Computed values

Calculations on H at the Σ5(001) twist GB in fcc Ir (interstitial site, solute coverage 2.71 atoms/nm²) with DFT (r2SCAN) yield a minimum H-Ir distance of 1.86 Å, a Bader partial charge on the H solute of -0.11 e and a segregation-induced normal expansion of the grain boundary, relative to the undecorated boundary of 0.05 Å.